{"compound": "gaseous SnH(SiH3)", "system": "name: hydrido(silyl)tin", "method": "binary-encounter-Bethe (BEB) theory on G0W0 levels//ωB97X-D3(BJ)", "remark": "not checked against measurements", "total electron-impact ionization cross section at 10 eV [Å²]": 0.547, "total electron-impact ionization cross section at 12 eV [Å²]": 1.58, "total electron-impact ionization cross section at 15 eV [Å²]": 3.49, "total electron-impact ionization cross section at 20 eV [Å²]": 6.30, "total electron-impact ionization cross section at 30 eV [Å²]": 9.32, "total electron-impact ionization cross section at 50 eV [Å²]": 10.6}
{"compound": "gaseous B(allyl)Me2", "system": "name: (allyl)dimethylborane", "method": "binary-encounter-Bethe (BEB) theory on G0W0 levels//ωB97X-D3(BJ)", "remark": "not checked against measurements", "total electron-impact ionization cross section at 10 eV [Å²]": 0.0872, "total electron-impact ionization cross section at 12 eV [Å²]": 0.529, "total electron-impact ionization cross section at 15 eV [Å²]": 2.10, "total electron-impact ionization cross section at 20 eV [Å²]": 6.01, "total electron-impact ionization cross section at 30 eV [Å²]": 11.6, "total electron-impact ionization cross section at 50 eV [Å²]": 15.9}
{"compound": "gaseous TaF4(NiPr2)", "system": "name: (diisopropylamido)tetrafluorotantalum", "method": "binary-encounter-Bethe (BEB) theory on Hartree-Fock orbitals with an ωB97M-V threshold", "remark": "not checked against measurements", "total electron-impact ionization cross section at 10 eV [Å²]": 0.0550, "total electron-impact ionization cross section at 12 eV [Å²]": 0.298, "total electron-impact ionization cross section at 15 eV [Å²]": 0.990, "total electron-impact ionization cross section at 20 eV [Å²]": 4.72, "total electron-impact ionization cross section at 30 eV [Å²]": 12.3, "total electron-impact ionization cross section at 50 eV [Å²]": 19.8}